[DFT-r2SCAN] w-aluminium nitride, defect pair of a Be-on-Al substitution and a H interstitial defect, most favourable atomic arrangement for each defect charge (remark: the pair may not be bound; not checked against measurements): relaxation volume (charge -2, Fermi level at the valence band top) = 0.6 Å³, relaxation volume (charge -2, Fermi level at the conduction band bottom) = -12.9 Å³, slope of the formation energy with tensile biaxial strain in the (001) plane (charge -2, Fermi level at the valence band top) = -169 meV/%, slope of the formation energy with tensile strain under uniaxial stress along [100] (charge -2, Fermi level at the valence band top, minimum over orientations) = -63 meV/%, slope of the formation energy with tensile strain under uniaxial stress along [100] (charge -2, Fermi level at the valence band top, maximum over orientations) = -59 meV/%
[DFT-r2SCAN] amorphous ternary oxide containing indium and gallium in a mole ratio of 1 to 2, Ga atom (bonded to 4 O; 3.96 Å from the defect) at interstitial H (charge +1; as a hydroxyl; nearest metals Ga at 2.4 Å, In at 2.6 Å, In at 2.7 Å, In at 3.0 Å and Ga at 3.1 Å) (remark: such values missed their lab check; a learned potential made the glass): quadrupole coupling C_Q of ⁷¹Ga = 10.7 MHz, field-gradient asymmetry η = 0.77
[transition-state theory with Eckart tunneling on ωB97M-V//ωB97X-D3(BJ)] silylation channel of the gas-phase Al(CH₃)₃ + Si₂Cl₆ reaction leading to Al(SiCl₃)(CH₃)₂ + SiCl₃CH₃ (remark: not checked against measurements): log10 of the reaction probability per collision (100 °C, high-pressure limit) = -19.2, log10 of the reaction probability per collision (200 °C, high-pressure limit) = -16.4, log10 of the reaction probability per collision (300 °C, high-pressure limit) = -14.6, log10 of the reaction probability per collision (400 °C, high-pressure limit) = -13.3
[r²SCAN ΔSCF on r²SCAN+rVV10 geometries] (001)-oriented monoclinic HfO₂ after surface hydroxylation (7.6 × 10¹⁴ OH/cm² in bridging sites), F atom (bonded to B, and to Hf of the surface) of intact adsorbed BF3, surface coverage 0.95 nm⁻² (remark: not checked against measurements): core-level F 1s binding-energy shift (relative to F bonded to B in gaseous BF3) = -3.48 eV, initial-state part of the F 1s shift (relative to F bonded to B in gaseous BF3) = -1.09 eV, final-state (screening) part of the F 1s shift (relative to F bonded to B in gaseous BF3) = -2.39 eV